Simulation summary

## tetragonal Sc$_{2}$PdCu (P4/mmm, No. 123), (110) slab, d$_{slab}$ = 9.2 Å
r²SCAN results
remark: doubtful
density of electronic states g(E) within roughly 0.2 eV on either side of the Fermi level: 0.717 states/eV per atom

## V12RuGe3 (Pmmm), neutral V vacancy (site 3 of 5), 32-atom cell, from the pure elements
PBEsol results
formation energy: 2.55 eV

## rhombohedral ordered MgZr$_{0.5}$Ti$_{0.5}$O$_{3}$ (R3, No. 146)
SevenNet-0+D3(BJ) (machine-learned potential) results
transverse wave speed c$_{T}$ in a polycrystalline solid: 4.204 km s⁻¹
elastic-constant Debye temperature T$_{D}$: 629.0 K

## orthorhombic Zr$_{2}$Co$_{2}$Sn (Cmmm, No. 65), (110) slab, d$_{slab}$ = 11.2 Å
r²SCAN results
work function: 3.59 eV

## HfSn$_{4}$S$_{9}$Se, point defect Va$_{\mathrm{S}}^{×}$ (site 9 of 9) in a sheet, supercell size: 30 atoms
HSE06 results
calculated max. energy gap near E$_{F}$: 0.979 eV
calculated ε(lowest unoccupied) − ε(highest occupied): 0.979 eV

## YAu4 (C2/m)
r²SCAN results
cell volume per atom: 19.1 Å³ per atom

## purple plague (AuAl2) (Fm-3m), Cu substituting for Al, 1 in 32
r2SCAN+SOC results
remark: doubtful
density of electronic states g(E) within roughly 0.4 eV on either side of the Fermi level: 0.315 states/eV per atom

## SnTiO3, neutral Sn vacancy in a sheet, 30-atom cell
HISS results
calculated max. energy gap near E$_{F}$: 3.780 eV
calculated ε(lowest unoccupied) − ε(highest occupied): 3.780 eV

## MoCo2Al (P4/mmm), (110) surface, 5.7 Å film
LDA results
work function: 4.89 eV

## monoclinic ordered GaTe$_{0.625}$S$_{0.375}$ (Pm, No. 6)
r2SCAN+D3(BJ) results
calculated VBM–CBM gap: 0.89 eV

## ordered W$_{0.8}$Mo$_{0.2}$S$_{1.2}$Te$_{0.8}$, point defect P$_{\mathrm{S}}$ (site 2 of 6) in a sheet, 1/18 substitution
HISS results
remark: doubtful
ionization potential: 5.28 eV

## orthorhombic Ag$_{2}$S$_{3}$ (Fdd2, No. 43), (010) slab, d$_{slab}$ = 12.3 Å
HSE06 results
calculated min. direct gap: 2.511 eV

## tetragonal Cs$_{2}$MoOF$_{5}$ (I4mm, No. 107), (100) slab, d$_{slab}$ = 6.4 Å
HSE06 results
surface energy per unit area: 0.11 J/m²

## monoclinic ZrTa$_{2}$C$_{3}$ (C2/c, No. 15), (010) slab, d$_{slab}$ = 4.8 Å
r²SCAN results
surface energy per unit area: 3.37 J/m²

## tetragonal Zr$_{2}$Cu (I4/mmm, No. 139), (110) slab, d$_{slab}$ = 9.0 Å
r²SCAN results
work function: 3.82 eV

## hexagonal Y$_{6}$MnSn$_{2}$ (P$\bar{6}$2m, No. 189)
HISS results
density of electronic states g(E) within roughly 0.2 eV on either side of the Fermi level: 0.412 states/eV per atom
spin polarisation near the Fermi level: -69.78 %
largest on-site spin moment: 4.553 Bohr magnetons

## trigonal NaBa$_{3}$Ru$_{2}$O$_{9}$ (P$\bar{3}$m1, No. 164), point defect Na$_{\mathrm{Ba}}^{×}$ (site 1 of 2), supercell size: 30 atoms
r²SCAN results
density of electronic states g(E) within roughly 0.4 eV on either side of the Fermi level: 0.599 states/eV per atom

## orthorhombic Ru$_{2}$CoAl$_{3}$ (Fmmm, No. 69), point defect Pt$_{\mathrm{Al}}$ (next to 2 Co and 6 Ru), 1/12 substitution
HSE06 results
density of electronic states g(E) within roughly 0.4 eV on either side of the Fermi level: 0.277 states/eV per atom

## tetragonal ordered In$_{0.5}$Al$_{0.5}$Se (I4/mcm, No. 140), (100) slab, d$_{slab}$ = 12.2 Å
SG4 results
work function: 4.86 eV

## GdInO3 (Pnma), (001) surface, 8.3 Å film
PBEsol+SOC results
surface energy per unit area: 1.27 J/m²

## CaLaPdCu (F-43m), Lu substituting for La, 1 in 8
HISS results
density of electronic states g(E) within roughly 0.4 eV on either side of the Fermi level: 0.538 states/eV per atom

## PH4Br (P4/nmm), neutral H interstitial, 48-atom cell
vdW-DF-cx results
remark: doubtful: differences from other cells or methods may come from unequal k-meshes, smearings or other settings
largest on-site spin moment: 0.272 Bohr magnetons

## tetragonal ordered W$_{0.8}$Mo$_{0.2}$ (I4/m, No. 87)
rev-vdW-DF2 results
density of electronic states g(E) within roughly 0.4 eV on either side of the Fermi level: 0.537 states/eV per atom

## tetragonal Zr$_{6}$Co$_{4}$AgAu (I4/mmm, No. 139)
EAM (force field) results
bulk elastic modulus: 130 GPa

## orthorhombic Ga$_{2}$AlN$_{2}$P (Imm2, No. 44), (100) slab, d$_{slab}$ = 5.1 Å
GAM results
ionization potential: 5.24 eV

## orthorhombic SrAl$_{4}$Ga$_{2}$ (Pmm2, No. 25)
r²SCAN results
mean Al–neighbor distance (3 nearest neighbors): 2.582 Å

## rhombohedral CdCN$_{2}$ (R$\bar{3}$m, No. 166), point defect Ti$_{\mathrm{Cd}}$, 1/16 substitution
r2SCAN+rVV10 results
net spin magnetization integrated over the cell: 2 Bohr magnetons
largest on-site spin moment: 1.302 Bohr magnetons

## Hf$_{5}$In$_{2}$, (100)-oriented film, ~13 Å slab cut parallel to the {211} planes of the cubic parent structure
HSE06 results
density of electronic states g(E) within roughly 0.2 eV on either side of the Fermi level: 0.780 states/eV per atom

## tetragonal Sc$_{5}$Ru$_{4}$In (P4/mmm, No. 123), (110) slab, d$_{slab}$ = 6.8 Å
r2SCAN+D3(BJ)-ATM results
surface energy per unit area: 2.10 J/m²

## TiWAs2 (Pmc21)
r²SCAN results
cell length a: 3.421 Å
unit cell dimension b: 6.404 Å
cell length c: 6.094 Å
mass density: 9.489 g/cm^3
mean nearest-neighbour distance: 2.506 Å
mean Ti–neighbor distance (8 nearest neighbors): 2.699 Å

## Ti2Zn5Si (Pbam)
r²SCAN results
elastic-constant Debye temperature T$_{D}$: 471.7 K

## orthorhombic Ca$_{6}$RhPt (Amm2, No. 38), point defect Ca$_{\mathrm{i}}^{×}$, 24-atom cell, μ$_{i}$ = μ$_{i}$(pure element)
PET-OMAD-S (machine-learned potential) results
formation energy: 2.20 eV